At the ωB97X-D3(BJ) level, gaseous SiH2(OMe)2⁺ (doublet, cation of: dimethoxysilane) shows a O-Si-O angle of 108 degrees.

At the ωB97X-D3(BJ) level, gaseous SiCl2(OH)2⁻ (doublet, anion of: dichlorodihydroxysilane) shows a O-Si-O angle of 113 degrees.